First-principles data

## α-In2Se3-type Ga2S3 monolayer, at -2% biaxial strain, in a form that is polar, but stacked as AbBaC, on the polar form's lattice
GGA-PBEsol results
remark: not checked against measurements
energy relative to the polar form: 10.65 meV per 5-atom cell

## monolayer α-In2Se3, at +4% biaxial strain, in a form with sixfold metals and the middle anion centred (AbCaB), on the polar form's lattice
HSE06 on r2SCAN+rVV10 geometries results
remark: not checked against measurements
energy relative to the polar form: 374.31 meV per 5-atom cell

## α-In2Se3-type In2S3 monolayer, at +2% biaxial strain, in a form with sixfold metals and the middle anion centred (AbCaB), on the polar form's lattice
DFT-LDA results
remark: not checked against measurements
energy relative to the polar form: 67.23 meV per 5-atom cell

## α-In2Se3-type Ga2Se3 monolayer, at +1% biaxial strain, in a form that is polar, but stacked as AbBaC, on the polar form's lattice
GGA-PBEsol results
remark: not checked against measurements
energy relative to the polar form: 9.04 meV per 5-atom cell